DFT results

r2SCAN molecular dynamics run on fluorine-terminated silicon (100) in the 2×1 reconstruction (one F at each end of every dimer), recoil ejection of SiF from the surface, 8.553 eV of recoil energy imparted along the outward normal to the entire SiF moiety, attached via 3 Si–Si bonds with its Si lying 1.51 Å beneath the topmost atom, 1.18 nm² simulation cell, 0 K, single run finished: increase in potential energy at t = 101.93 fs = 6.48 eV, increase in potential energy at t = 124.7 fs = 6.68 eV
r2SCAN with HSE06 band edges run on rhombohedral indium gallium zinc oxide (space group R3m), Au in an interstitial position (Auᵢ) (remark: a lower state may be missing; the guest may have taken a host atom's site; an unsure finite-size correction) finished: ZPL of the conduction-band-to-defect transition (initial charge state +3) = 1.79 eV, relaxation energy E_rel (electron capture, initial charge +3) = 1.15 eV, mean phonon energy ħω for electron capture at q = +3 = 42 meV, lower-bound Huang-Rhys factor for capture of an electron by the defect with charge +3 = 27.1, classical electron capture barrier ΔEb (initial charge +3) = 0.09 eV, full width at half maximum of the emission band at 300 K for electron capture at charge +3 = 0.63 eV
rev-vdW-DF2//r2SCAN+rVV10 run on bare Ru(0001), reaction Ru(cymene)(chd) → C16H21Ru* + H* (by C-H scission; Ru(cymene)(chd) = (1,3-cyclohexadiene)(p-cymene)ruthenium) at a full inhibitor layer of bis(dimethylamino)dimethylsilane (bound by SiMe2(NMe2)2 → SiC6H17N2* + ½ H2; 1.9 per nm²), 1.57 nm² cell (remark: not checked against measurements; an unconfirmed saddle; the inhibitors move aside, over an unknown barrier) finished: ΔETS (vs. separated reactants) = 1.64 eV, barrier height measured from the adsorbed state = 2.28 eV, ΔETS, inhibited minus uninhibited surface, each at its best site = 3.47 eV
RPBE ΔSCF on r2SCAN+rVV10 geometries run on clean (110) surface of NiAl, C atom (bonded to 3 H and O) of intact adsorbed SiMe3(OMe), coverage 1.08 × 10¹⁴ cm⁻² (remark: its lab check passed, but had no case like this; the hole is probably overscreened in this small cell) finished: C 1s binding energy (referenced to the Fermi level, calibrated to one measured line) = 286.45 eV
PBEsol ΔSCF on r2SCAN+rVV10 geometries run on α-cristobalite SiO₂(101) surface with 4.9 single silanol groups per nm², Si atom (in Cl4HOSi2; bonded to O, Cl and Si, and to O of the surface) of the adsorbed product of the step O-Si(SiCl3)Cl2* + H2O → O-Si(SiCl3)Cl(OH)* + HCl (earlier: Si2Cl6 binds at O-H and loses Cl as HCl; SiCl3 = trichlorosilyl), coverage 0.61 × 10¹⁴ cm⁻² (remark: not checked against measurements; the product may have lower forms) finished: Si 2p3/2 binding energy shift relative to Si bonded to 3 Cl and Si in gas-phase Si₂Cl₆ = -0.89 eV
r2SCAN run on amorphous In-Ga-Zn oxide (In:Ga:Zn = 1:1:2), O atom (bonded to 2 In and 2 Zn; 2.66 Å from the defect) at an O vacancy (charge 0; the missing O was bonded to 3 In and 1 Zn; nearest metals In at 1.8 Å, Zn at 1.8 Å, In at 2.2 Å, In at 2.9 Å and Zn at 3.7 Å) (remark: such values missed their lab check; a learned potential made the glass) finished: ¹⁷O quadrupole coupling C_Q (eQV_zz/h) = -3.20 MHz, quadrupole asymmetry parameter η = 0.60
rev-vdW-DF2 run on reaction Al(CH3CH(CH2)CH3)2(CH3)* → Al(CH3CH(CH2)CH3)2* + CH3* on Al-terminated γ-TiAl(110) (remark: this method missed its lab check) finished: activation barrier relative to the adsorbed reactant = 0.02 eV, energy of the activated complex relative to the reactant in the gas phase = -1.19 eV
r2SCAN+rVV10 run on free-standing (001) slab of tetragonal (P42/nmc) HfO₂ with 5 cation layers, indices defined for lattice constants 3.6, 3.6, 5.2 Å, nothing adsorbed (remark: not checked against measurements; it may have no barrier to the lower form; only metastable; the k-mesh can miss a band edge) finished: electron affinity E_vac − EC (bulk EC, avg. of both faces) = 3.12 eV
optB88-vdW//rev-vdW-DF2 run on Al(CH₃)Br₂(a) → AlBr₂(a) + CH₃(a) on the molybdenum (110) surface (remark: the same calculation in rev-vdW-DF2 missed its lab check; a lower path, on which other bonds change too, may exist; only an estimate, as no saddle converged; a reactant or product has no intact minimum) finished: energy of the activated complex relative to the reactant in the gas phase = -0.08 eV
HSE06 at r2SCAN's lattice run on 4H-silicon carbide, C-C pair (CSi–CSi), 4H polytype, charge +2, C1 symmetry, local vibrational mode: the 2nd highest of 4 found about its light atoms (remark: the structure may be metastable in r2SCAN; the structure changed as it relaxed; further local modes may be missing; may lie within the host's longitudinal optical band) finished: vibrational frequency in the harmonic approximation = 1044 1/cm